First-principles data

Within r²SCAN, Heusler Rh2MnSn (space group Fm-3m) is found to have a C11 of 234 GPa, a C12 of 163 GPa and a C44 of 108 GPa.

Within r²SCAN, Ba₂CaCu₄O₈ (space group Cmmm, No. 65) is found to have a C11 of 277 GPa, a C12 of 84.1 GPa, a C13 of 101 GPa, a C22 of 120 GPa, a C23 of 59.4 GPa and a C33 of 174 GPa.

Within r²SCAN, Ba₂IrRhSn₄ (space group Amm2, No. 38) is found to have a C44 of 17.3 GPa, a C55 of 24.5 GPa and a C66 of 56.2 GPa.

Ag₄Pd₃ (space group Immm, No. 71) was studied in r²SCAN, where its C44 equals 66.3 GPa, its C55 equals 25.6 GPa and its C66 equals 65.6 GPa.

O₇P₄S (space group P-1, No. 2) was studied in r²SCAN+rVV10, where its C24 equals 5.1 GPa, its C25 equals 0.2 GPa, its C26 equals 2.2 GPa, its C34 equals 2.3 GPa, its C35 equals -1.2 GPa and its C36 equals 1.0 GPa.

IrMgRh₂ (space group Imm2, No. 44) was studied in r²SCAN, where its C11 equals 400 GPa, its C12 equals 117 GPa, its C13 equals 144 GPa, its C22 equals 432 GPa, its C23 equals 153 GPa and its C33 equals 356 GPa.

Mn₂O₈SnSr₂ (space group C2/m, No. 12) was studied in r²SCAN+U, where its C44 equals 65.4 GPa, its C55 equals 73.7 GPa, its C66 equals 19.4 GPa, its C15 equals -2.7 GPa, its C25 equals 3.4 GPa and its C35 equals -6.0 GPa.

In₂NiRu (space group P4/mmm, No. 123) was studied in r²SCAN, where its C11 equals 269 GPa, its C12 equals 78.7 GPa, its C13 equals 130 GPa, its C33 equals 227 GPa, its C44 equals 94.9 GPa and its C66 equals 27.2 GPa.

Within r²SCAN, W2FeB2 (space group Immm) is found to have a C11 of 508 GPa, a C12 of 185 GPa, a C13 of 247 GPa, a C22 of 581 GPa, a C23 of 165 GPa and a C33 of 589 GPa.

La4Sb2PN2 (space group C2/m) was studied in r²SCAN+rVV10, where its C44 equals 33.5 GPa, its C55 equals 13.1 GPa, its C66 equals 36.6 GPa, its C15 equals 8.7 GPa, its C25 equals 0.1 GPa and its C35 equals 3.0 GPa.

P₁₀Si₇Sr (space group P1, No. 1) was studied in r²SCAN, where its C45 equals -6.8 GPa, its C46 equals 5.9 GPa and its C56 equals -5.3 GPa.

CrI₂O₁₀Th (space group P2₁2₁2₁, No. 19) was studied in r²SCAN, where its C44 equals 28.1 GPa, its C55 equals 21.0 GPa and its C66 equals 28.8 GPa.

Within r²SCAN, Mg2CoSn2 (space group P21/m) is found to have a C11 of 127 GPa, a C12 of 34.8 GPa, a C13 of 24.0 GPa, a C22 of 112 GPa, a C23 of 30.2 GPa and a C33 of 104 GPa.

B₂Rh₉Sn₃Y₃ (space group P-62m, No. 189) was studied in r²SCAN, where its C11 equals 285 GPa, its C12 equals 113 GPa, its C13 equals 140 GPa, its C33 equals 247 GPa and its C44 equals 81.3 GPa.

Within r²SCAN, CaO₆P₂ (space group Cc, No. 9) is found to have a C46 of -18.0 GPa.

Within r²SCAN+rVV10, AsBa₂Sb₂ (space group Immm, No. 71) is found to have a C44 of 23.7 GPa, a C55 of 27.6 GPa and a C66 of 19.0 GPa.

Mg₄STe₃ (space group Pmm2, No. 25) was studied in r²SCAN+rVV10, where its C44 equals 21.1 GPa, its C55 equals 21.0 GPa and its C66 equals 9.3 GPa.

Within r²SCAN+rVV10, BiLaTe (space group Pnma, No. 62) is found to have a C11 of 93.3 GPa, a C12 of 45.1 GPa, a C13 of 33.6 GPa, a C22 of 97.9 GPa, a C23 of 33.4 GPa and a C33 of 86.1 GPa.

V4O3F9 (space group P1) was studied in r²SCAN+U, where its C44 equals 66.9 GPa, its C55 equals 74.8 GPa, its C66 equals 44.2 GPa, its C14 equals 38.9 GPa, its C15 equals -1.1 GPa and its C16 equals 1.0 GPa.

2H-Br₂La was studied in r²SCAN+rVV10, where its C11 equals 53.2 GPa, its C12 equals 17.7 GPa, its C13 equals 9.0 GPa, its C33 equals 26.1 GPa and its C44 equals 7.5 GPa.

Within r²SCAN+rVV10, H₂O₆P₂Zr (space group P-3, No. 147) is found to have a C11 of 115 GPa, a C12 of -12.5 GPa, a C13 of 21.1 GPa, a C33 of 22.3 GPa, a C44 of 18.7 GPa and a C14 of 13.1 GPa.

Within r²SCAN, Al₃YZr₅ (space group P6₃/mcm, No. 193) is found to have a C11 of 175 GPa, a C12 of 82.9 GPa, a C13 of 42.3 GPa, a C33 of 184 GPa and a C44 of 60.2 GPa.

NiPd7Pt4 (space group P-3m1) was studied in r²SCAN, where its C11 equals 329 GPa, its C12 equals 165 GPa, its C13 equals 148 GPa, its C33 equals 311 GPa, its C44 equals 45.1 GPa and its C14 equals -19.1 GPa.

Within r²SCAN+rVV10, CaLa₂Te₃ (space group P-3m1, No. 164) is found to have a C11 of 83.7 GPa, a C12 of 28.3 GPa, a C13 of 42.8 GPa, a C33 of 72.7 GPa, a C44 of 43.7 GPa and a C14 of 19.9 GPa.